Simulation summary

When the reaction Ir(CH3CH(CH2)CH3)F5* → Ir(CH3C(CH2)CH3)F5* + H* on Al/Ir-terminated IrAl(110) is calculated with r²SCAN+rVV10//rev-vdW-DF2 (remark: the same calculation in rev-vdW-DF2 missed its lab check; a bond is so stretched that an adsorbate may be little more than its pieces), the activation barrier from the adsorbed reactant is 0.72 eV.
We ran transition-state theory on r²SCAN+rVV10 on MoCl5 adsorbed on a full inhibitor layer of (dimethylamino)trimethylsilane (bound by SiMe3(NMe2) → SiC5H14N* + ½ H2; 2.0 per nm²) on clean Mo(110) surface (1.54 nm² supercell, gas pressure 10 Pa) (remark: not checked against measurements; the inhibitors move aside, over an unknown barrier; with estimated vibrations) and found that its log10 of the equilibrium fractional coverage by the intact molecule, ignoring reactions (400 °C) is 0.0.
We ran r2SCAN meta-GGA on an O atom (bonded to 1 In and 2 Ga; 2.74 Å from the defect) at an O vacancy holding one H (charge -1; as H on metal; the missing O was bonded to 2 In and 2 Ga; nearest metals In at 1.5 Å, Zn at 1.7 Å, In at 2.3 Å, Ga at 2.8 Å and Ga at 3.7 Å) in amorphous oxide with a metal composition of In:Ga:Zn = 4:2:3 (remark: such values missed their lab check; a learned potential made the glass; metals trap two of the electrons, and in HSE06 such forms are almost never as stable as charge +1) and found that its quadrupole coupling C_Q of ¹⁷O is 5.28 MHz and its field-gradient asymmetry η is 0.43.
We ran r²SCAN-D4//ωB97X-D3(BJ) on gaseous Mn(CO)4 (name: tetracarbonylmanganese) (remark: not checked against measurements; the double hybrid and the other functionals disagree; a ground state's spin is unsure) and found that its adiabatic electron affinity is 2.51 eV.
When the reaction SiH3CH3(g) → SiH2CH3* + H* (dissociative adsorption) at two bonded surface atoms (bare Ge and bare Ge) on otherwise hydrogen-terminated Si(110) surface (slab model with a 1.25 nm² lateral cell) is calculated with transition-state theory on r²SCAN+rVV10 (remark: this method missed its lab check on barriers), the log10 of the rate constant of crossing the barrier in s⁻¹ (from the adsorbed state, 800 °C) is 8.8 and the log10 of the rate constant of crossing the barrier in s⁻¹ (from the adsorbed state, 1000 °C) is 9.3.
We ran r²SCAN-D4/SMD//B3LYP-D4 with no outer waters on the aqueous conversion of [CoCl5(H2O)]²⁻ (octahedral, singlet) to [CoCl5]²⁻ (trigonal bipyramidal, quintet) (liquid water as the balancing species) (remark: not checked against measurements; a closed shell was kept, though an open one is lower; a species may have a lower form) and found that its standard Gibbs energy change at 25 °C is -25.8 kJ/mol.
We ran HSE06 hybrid DFT on O on N's site next to a vacancy of N in wurtzite GaN (P63mc) (in its lowest form at each charge) (remark: not checked against measurements) and found that its relaxation volume (charge +1, Fermi level at the valence band top) is -0.7 Å³, its relaxation volume (charge +1, Fermi level at the conduction band bottom) is 5.4 Å³, its slope of the formation energy with tensile biaxial strain in the (001) plane (charge +1, Fermi level at the valence band top) is 10 meV/%, its slope of the formation energy with tensile strain under uniaxial stress along [100] (charge +1, Fermi level at the valence band top, minimum over orientations) is -14 meV/% and its slope of the formation energy with tensile strain under uniaxial stress along [100] (charge +1, Fermi level at the valence band top, maximum over orientations) is 38 meV/%.
We ran r2SCAN meta-GGA on F segregant at the Ti-terminated Rh(111)/TiN(111) coincidence interface (1.00 nm² of interface per solute atom, surface cell ratio 16:13, relative rotation 13.9°, residual TiN strain -0.4% / -0.4%) (remark: not checked against measurements; an idealized interface, with no sites tried inside the TiN) and found that its segregation energy from a substitutional site in bulk Rh (negative if bound) (most stable site) is -2.27 eV.
When an In atom (with a share of the trapped electrons; neighbours O at 2.17, 2.18, 2.20 and 2.25 Å; nearest metal Ga at 2.64 Å; 2.79 Å from the defect) at interstitial H (charge -1; as a hydroxyl; nearest metals Ga at 2.7 Å, In at 2.7 Å, In at 2.8 Å, In at 2.9 Å and In at 3.1 Å) in amorphous oxide with a metal composition of In:Ga:Zn = 2:2:1 is calculated with r²SCAN ΔSCF (remark: not checked against measurements; a learned potential made the glass; metals trap two of the electrons, and in HSE06 such forms are almost never as stable as charge +1; without the cell's charged background, about 0.2 eV higher per unit of positive charge), the core-level In 3d binding-energy shift (relative to its element's mean in the defect-free film) is -0.53 eV.
When an O atom (bonded to 3 In; 2.55 Å from the defect) at an O vacancy holding two H (charge +2; as one H on metal and a hydroxyl; the missing O was bonded to 4 In; nearest metals In at 1.9 Å, In at 2.2 Å, In at 2.3 Å, In at 2.5 Å and In at 3.7 Å) in amorphous In$_2$O$_3$ is calculated with LAK on r²SCAN geometries (remark: such values missed their lab check; a learned potential made the glass), the quadrupole coupling C_Q of ¹⁷O is 4.33 MHz.
We ran CCSD(T)//ωB97X-D3(BJ) on the gas-phase dissociative electron attachment e⁻ + TaCl(OH) → Ta(OH) + Cl⁻ (remark: not checked against measurements; a ground state's spin is unsure; spin-contaminated) and found that its thermochemical threshold energy at 0 K is 1.53 eV.
We ran transition-state theory on rev-vdW-DF2//r²SCAN+rVV10 on the reaction NH3 → NH2* + H* (dissociative adsorption) on Ru(0001) clean surface (slab model with a 1.01 nm² lateral cell) (remark: r2SCAN+rVV10 missed its lab check on barriers) and found that its log10 of the rate of crossing the barrier in s⁻¹ (from the gas at 1 Torr, per free site, 300 °C) is 2.7, its log10 of the rate of crossing the barrier in s⁻¹ (from the gas at 1 Torr, per free site, 400 °C) is 2.7, its log10 of the rate constant of crossing the barrier in s⁻¹ (from the adsorbed state, 100 °C) is -1.7, its log10 of the rate constant of crossing the barrier in s⁻¹ (from the adsorbed state, 200 °C) is 1.2, its log10 of the rate constant of crossing the barrier in s⁻¹ (from the adsorbed state, 300 °C) is 3.1 and its log10 of the rate constant of crossing the barrier in s⁻¹ (from the adsorbed state, 400 °C) is 4.5.
We ran r2SCAN meta-GGA on a Ga atom (with a share of the trapped electrons; neighbours O at 1.88, 1.93 and 1.96 Å; nearest metal Zn at 2.66 Å; 1.68 Å from the defect) at an O vacancy (charge 0; the missing O was bonded to 1 Ga and 2 Zn; nearest metals Zn at 1.5 Å, Ga at 1.7 Å, Zn at 1.9 Å, Zn at 3.2 Å and Zn at 3.5 Å) in amorphous InGaZnO4 (cooled at 3 K/ps) (remark: such values missed their lab check; a learned potential made the glass) and found that its quadrupole coupling C_Q of ⁷¹Ga is -21.8 MHz and its field-gradient asymmetry η is 0.52.
When the thallium copper sulfide TlCu$_2$S$_2$ (I4/mmm) (geometry optimized at the r²SCAN level) is calculated with r2SCAN meta-GGA, the product ρλ of resistivity and mean free path (constant mean free path, along a) is 16.2 ×10⁻¹⁶ Ω m², the product ρλ of resistivity and mean free path (constant mean free path, along c) is 55.0 ×10⁻¹⁶ Ω m² and the product ρλ of resistivity and mean free path (constant mean free path, from the conductivity's mean over directions) is 21.2 ×10⁻¹⁶ Ω m².
We ran r2SCAN meta-GGA on cleavage through a sheet of B on Al sites in the (10-10) plane of AlN (P63mc) (wurtzite structure, 1.62 B per nm² or 1 per 4 primitive cells of the plane, neutral cell, cut between atomic planes 1.79 Å apart, with Al and N outermost on both sides, with B on the relaxed surface after cleaving) (remark: may depend on the slab's thickness; may be a surface state) and found that its depth of the highest filled level below the vacuum level (of the face with B) is 5.99 eV.
When a nearest-neighbor Cu$_{i}$–N$_{O}$ pair in alpha-quartz SiO$_2$ (P3$_2$21) (ground-state configuration in each charge state) is calculated with HSE06 hybrid DFT (remark: the supercell may bias an open shell's anisotropy; not checked against measurements), the transition level above the valence band top at a hydrostatic volume change of -1.5% (+1/0) is 2.925 eV, the transition level above the valence band top at a hydrostatic volume change of +1.5% (+1/0) is 2.884 eV, the transition level above the valence band top at -2% biaxial strain in the (001) plane (+1/0) is 2.944 eV, the transition level above the valence band top at +2% biaxial strain in the (001) plane (+1/0) is 2.859 eV, the transition level above the valence band top at -1% strain under uniaxial stress along [100] in the most favourable orientation (+1/0) is 2.919 eV and the transition level above the valence band top at +1% strain under uniaxial stress along [100] in the most favourable orientation (+1/0) is 2.891 eV.
When Mn(EtCp)2 adsorbed on bare Cu(111) (non-dissociative adsorption, θ = 0.67 nm⁻²) is calculated with vdW-DF2 (remark: the same calculation in r2SCAN+rVV10 missed its lab check), the adsorption energy (negative if bound) is -0.90 eV.
When the gas-phase DEA channel AuCl(PF$_3$) + e⁻ → AuCl + PF$_3$⁻ is calculated with PBE0-D3(BJ)//ωB97X-D3(BJ) (remark: not checked against measurements), the thermochemical threshold energy at 0 K is 2.61 eV.
When S on Si's site next to Zn on Si's site in diamond cubic Si (Fd-3m) (charge 0, atom: Zn with 3 Si at 2.34 Å and 1 S at 2.61 Å, part of the defect) is calculated with r²SCAN ΔSCF (remark: such values missed their lab check, which had only other elements; one k-point can split like atoms by about 0.3 eV), the core-level Zn 2p binding-energy shift (relative to Zn on Si's site at charge -2) is 1.05 eV, the initial-state part of the Zn 2p shift (relative to Zn on Si's site at charge -2) is 0.64 eV and the final-state (screening) part of the Zn 2p shift (relative to Zn on Si's site at charge -2) is 0.41 eV.
We ran r²SCAN+rVV10 on rs-Al$_{0.83}$Sc$_{0.17}$N with 8.33 cation% La (zero stress, one Al$_{36}$Sc$_8$La$_4$N$_{48}$ special quasirandom structure (SQS)) and found that its effective coordination number of N is 4.9 and its mean bond length of N is 2.061 Å.
When an extra Ru atom in amorphous Ti35Al15N50 (relaxed from the largest voids, mean over sites) is calculated with r2SCAN meta-GGA (remark: this method missed its lab check; a learned potential made the glass; single hops understate the barrier to diffusion), the barrier of the easiest single hop is 1.43 eV and the solution energy at the easiest hop's saddle (against bulk Ru) is 2.76 eV.
When the reaction CO2* → CO* + O* on N-terminated ε-TaN(10-11) is calculated with harmonic transition-state theory on r²SCAN+rVV10//rev-vdW-DF2 (remark: the same calculation in rev-vdW-DF2 missed its lab check on barriers), the log10 of the forward rate constant in s⁻¹ (200 °C) is 11.7, the log10 of the forward rate constant in s⁻¹ (300 °C) is 12.0, the log10 of the forward rate constant in s⁻¹ (400 °C) is 12.2, the log10 of the backward rate constant in s⁻¹ (300 °C, per site at unit coverages) is 3.6 and the log10 of the reaction probability per collision from the gas (300 °C) is 0.0.
When a Zn atom (bonded to 5 O; 2.87 Å from the defect) at an O vacancy holding one H (charge +1; as H on metal; the missing O was bonded to 4 In; nearest metals In at 1.9 Å, In at 2.2 Å, In at 2.5 Å, Zn at 2.9 Å and In at 2.9 Å) in amorphous indium zinc oxide with an atomic In:Zn ratio of 1:2 is calculated with HSE06 on r²SCAN geometries (remark: such values missed their lab check; a learned potential made the glass), the quadrupole coupling C_Q of ⁶⁷Zn is 13.0 MHz.
We ran r²SCAN+rVV10 on the band of the bend of NH bonded to two Si (the lower in wavenumber of 2 such; one mode per cell) at the reacting site before the step N-H* + SiMe2(NMe2)2 → N-SiMe(NMe2)2* + CH4 on β-Si$_3$N$_4$(0001) with NH$_2$ and NH coverages of 6.0 and 6.0 nm⁻² (computational cell 1.5 nm² in area) (remark: less sure, as it couples to atoms that were held) and found that its share of the named motion in the band is 80 %.